{"formula": "WMo2Te6", "sg": "P-6m2", "xc": "hybrid DFT (HSE06)", "high-frequency dielectric constant ε∞": 13.6, "n": 3.69, "birefringence Δn": 1.561, "optical reflectivity at photon energies below Eg": 0.329, "electronic part of the polarisability (αel) [Å³ per formula unit]": 46.1}
{"formula": "CdI2-type NiO2", "xc": "r2SCAN+U+rVV10", "specific isochoric heat capacity cv at T = 298 K [J g⁻¹ K⁻¹]": 0.529}